DFT results

We ran DFT (r2SCAN) on the (110) surface of omeiite (OsAs2) [Pnnm] (ending in As over As and 2 Os) and found that its work function φ is 4.6 eV. We ran DFT (r2SCAN) on monoclinic Ag2NiRhO4(001) [P2/m] (outermost layer half a layer of Ag, subsurface 2 O) and found that its work function φ is 4.8 eV. When tetragonal BaPt2S3(001) [P41212] (outermost layer BaS2 (out of BaS3), subsurface 2 Pt) is calculated with DFT (r2SCAN), the work function φ is 3.5 eV. When the (110) surface of Ti6PdSb [Pm-3] (ending in PdSb over 2 Ti) is calculated with DFT (r2SCAN), the work function φ is 4.2 eV.